First-principles data

compound; symmetry; system; method; remark; result; measured
Pt2SSe2Te; Pm; As substituting for Te (site 2 of 2), 1 in 4; DFT (r2SCAN); -; density of states within about 0.4 eV of the Fermi level 0.196 states/eV per atom; -
Au2Cu; I4/mmm; (001) surface, 16.5 Å film; AM05; -; density of states within about 0.2 eV of the Fermi level 0.265 states/eV per atom; -
triclinic LiZnBO3; P-1; Ge-for-B substitution (GeB) (site 2 of 2), 1/8 substitution; AM05; doubtful: it includes the strain energy of another functional's geometry; substitution energy 4.24 eV; -
monoclinic Zr2AuAl2; C2/m; Ag-for-Au substitution (AgAu), 1/6 substitution; DFT (r2SCAN); -; substitution energy 1.22 eV; -
L12 VRh3; -; -; rev-vdW-DF2; -; density of states within about 0.4 eV of the Fermi level 0.751 states/eV per atom; -
trigonal KCrS2 (potassium chromium disulfide); P-3m1; (10-10) surface, 9.3 Å thick; hybrid DFT (HSE06); -; largest spin moment on one atom 3.109 μB; -
orthorhombic Hg3SeTe2; Imm2; Au-for-Hg substitution (AuHg) (next to 2 Se and 2 Te), 1/15 substitution; DFT (r2SCAN); -; theoretical gap between filled and empty levels 0.000 eV; -
trigonal Nb2C (niobium hemicarbide); P-3m1; Al-for-Nb substitution (AlNb), 1/18 substitution; DFT (PBEsol); -; density of states within about 0.4 eV of the Fermi level 0.501 states/eV per atom; -
monoclinic AgIBr2; C2/m; -; DFT (r2SCAN); -; formation energy -0.41 eV per atom; -
tetragonal Y2CuAl7; P4mm; -; DFT (r2SCAN); -; density of states within about 0.4 eV of the Fermi level 0.350 states/eV per atom; -
trigonal SnSb4Se7; P-3m1; Li-for-Sn substitution (LiSn), 1/4 substitution; r²SCAN+rVV10; -; "lattice constant a 4.040 Å; lattice constant c 22.54 Å; mean distance from the doped site to its 6 nearest neighbours 2.818 Å; change in volume per atom -1.751 %"; -
RuNi3Si4; R3; -; r²SCAN+SOC; -; density of states within about 0.4 eV of the Fermi level 0.285 states/eV per atom; -
hexagonal KBaSb (10-10); P63/mmc; 10.3 Å thick; PET-OMAD-S (machine-learned potential); -; surface energy 0.68 J/m²; -
rhombohedral lanthanum aluminium oxide; R-3c; -; DD-RSH-CAM+SOC; -; "theoretical widest gap near the Fermi level 6.492 eV; theoretical gap between filled and empty levels 6.492 eV"; band gap = 5.6 eV (perovskite)
tetragonal ScPt9Sn2; P4/mmm; In-for-Sn substitution (InSn), 1/4 substitution; optB88-vdW; -; density of states within about 0.4 eV of the Fermi level 0.527 states/eV per atom; -
tetragonal KLiZnTe2 (100); I-4m2; 8.7 Å thick; r²SCAN+D3(BJ)-ATM; -; ionization energy 4.65 eV; -
cubic PdAuIn2; Fm-3m; -; r²SCAN+rVV10; -; "density of states within about 0.2 eV of the Fermi level 0.231 states/eV per atom; mean Fermi velocity 12.25 10⁵ m/s"; -
triclinic BaSn2Te3 (010); P-1; 20.9 Å thick; hybrid DFT (HSE06); -; theoretical band gap 0.91 eV; -
monoclinic Cd2HgSeTe2; Cm; neutral Cd vacancy defect (VCd) (next to 2 Se and 2 Te), 36-atom supercell, referenced to the pure elements; DFT (PBEsol); -; formation energy 2.32 eV; -
monoclinic Mg4CdZnO6; C2/m; -; DFT (r2SCAN); -; "lattice constant a 15.89 Å; lattice constant b 3.038 Å; lattice constant c 5.282 Å"; -
orthorhombic AgAlS2 (silver thioaluminate); Pna21; (100) surface, 6.6 Å thick; DFT (PBEsol); -; surface energy 0.28 J/m²; -
hexagonal Mg15Sb; P-6m2; Cu-for-Mg substitution (CuMg) (site 2 of 5), 1/45 substitution; mBEEF; -; density of states within about 0.4 eV of the Fermi level 0.361 states/eV per atom; -
monoclinic ordered MoSSe0.5Te0.5; C2/m; 2D form, number of layers: 3; TASK; doubtful; electron effective mass 0.60 electron masses; -
MgCdZnO3; P2/m; Ga substituting for Zn (site 2 of 2), 25% Ga; DFT (r2SCAN); -; "theoretical widest gap near the Fermi level 1.010 eV; theoretical gap between filled and empty levels 0.000 eV"; -